[HSE06 on r2SCAN geometries] amorphous InGaZnO4 (cooled at 270 K/ps), In atom (bonded to 5 O; 3.47 Å from the defect) at an O vacancy holding one H (charge +1; as H on metal; the missing O was bonded to 2 In and 2 Ga; nearest metals Ga at 1.9 Å, In at 2.2 Å, Ga at 2.6 Å, In at 2.8 Å and In at 3.5 Å) (remark: such values missed their lab check, which had only other elements; a learned potential made the glass): ¹¹⁵In quadrupolar coupling constant C_Q = -234 MHz